r²SCAN run on PdAs₃ (Im3̄) finished: density = 6.69 g/cm³, energy above competing phases = 49 meV/atom, cohesive energy = 3.39 eV/atom, states at Fermi level = 0.55 per eV per atom
r2SCAN+rVV10 run on TlIn₃S₅ (C2/m) finished: density = 5.52 g/cm³, energy above competing phases = -7 meV/atom, cohesive energy = 3.61 eV/atom
GGA-PBE run on MgMn₃O₄ (P4̄m2) finished: density = 4.18 g/cm³, energy above competing phases = 43 meV/atom, cohesive energy = 4.90 eV/atom
r2SCAN+rVV10 run on RbOH (R3m) finished: density = 3.42 g/cm³, energy above competing phases = 60 meV/atom, cohesive energy = 3.40 eV/atom; vs experiment: RbOH (orthorhombic): density 3.2 g/cm³ (298 K)
r²SCAN run on K₄ZnP₂ (R3̄m) finished: density = 1.97 g/cm³, energy above competing phases = -75 meV/atom, cohesive energy = 2.19 eV/atom
r2SCAN+U run on Mn₂FeF₆ (C2/m) finished: density = 4.33 g/cm³, energy above competing phases = 25 meV/atom
r2SCAN+D3 run on EuCl₂·2H₂O (C2/m) finished: density = 2.96 g/cm³, energy above competing phases = 32 meV/atom
r²SCAN run on KTaWO₆ (Cm) finished: density = 6.84 g/cm³, cohesive energy = 6.39 eV/atom
r2SCAN+U run on cubic perovskite AgNiF₃ finished: density = 6.03 g/cm³
GGA-PBE run on BaRh₂P₂ (I4/mmm) finished: density = 6.72 g/cm³, energy above competing phases = -99 meV/atom, cohesive energy = 5.05 eV/atom, states at Fermi level = 0.69 per eV per atom
r²SCAN run on LiFe2P2 (P4mm) finished: density = 3.53 g/cm³, energy above competing phases = 155 meV/atom, cohesive energy = 3.92 eV/atom, states at Fermi level = 0.39 per eV per atom
r2SCAN+rVV10 run on BaGdAuSe₃ (Cmcm) finished: density = 7.56 g/cm³, energy above competing phases = 3 meV/atom, cohesive energy = 4.82 eV/atom